Simulation summary

Crystal	Case	Functional	Remark	Fermi-contact hyperfine coupling a for silicon-29 [MHz]	²⁹Si anisotropic hyperfine parameter b (with A∥ = a + 2b) [MHz]
c-Si	substitutional Au paired with substitutional N (Au(Si)–N(Si)), charge 0, spin 1, about C3v symmetry, nucleus: Si with 3 Si at 2.34 Å and 1 Au at 2.41 Å, 2.41 Å from the atom with the most spin, mean of 3 alike	hybrid DFT (HSE06)	the ground state is unsure; the isotropic part lacks core polarization	-50.4	-15.5